Simulation summary

Crystal & Symmetry & Functional & Remark & Calculated band-gap energy [eV] \\
\hline
orthorhombic MoKF₆ & Immm & HSE06 hybrid DFT & - & 2.20 \\
ZnTa2N4 & Fd-3m & GW (G0W0@r2SCAN) & - & 1.08 \\
orthorhombic Au₄Hf & Pnma & r2SCAN meta-GGA & - & 0.00 \\
YCoAsH & P4/nmm & r2SCAN meta-GGA & - & 0.00 \\
orthorhombic C₄H₇InO₅ & Cmcm & HSE06 hybrid DFT & - & 6.27 \\
La2CoMnO6 & P21/c & HSE06 hybrid DFT & - & 2.45 \\
monoclinic PtPd₂Te₆ & C2/m & HSE06 hybrid DFT & - & 0.00 \\
hexagonal AlNiNd & P6̄2m & r2SCAN meta-GGA & 4f levels left out & 0.00 \\